DFT results

compound	space group	case	functional	remark	result
C₁₀H₁₂Cl₂AgN₄O₂	P1̄	pressure: 1.5 GPa	r²SCAN+D3(BJ)	doubtful: the average over energy may be far from the value at the Fermi level itself, and can even change the other way	near-Fermi-level density of states (DOS, window half-width ≈ 0.4 eV) 0.088 states/eV per atom
AgRuF$_6$	R$\bar{3}$, #148	-1.2% uniaxial strain along [0001]	DFT-HSE06	-	a 5.631 Å; c-axis length 15.03 Å; density 3.899 g/cm^3; mean nearest-neighbor separation 1.938 Å; minimum first-shell distance around F 1.863 Å; longest F–neighbour distance in the first coordination sphere 1.863 Å